{"formula": "pre-reactive complex for gas-phase ligand exchange between TiH3I and BH3 to form TiH4 and BH2I", "case": "multiplicity = 1", "xc": "ωB97X-D3(BJ)", "boron–iodine distance for the bond that the reaction forms [Å]": 4.14, "B-I Mayer bond order (bond formed by the reaction)": 0.00}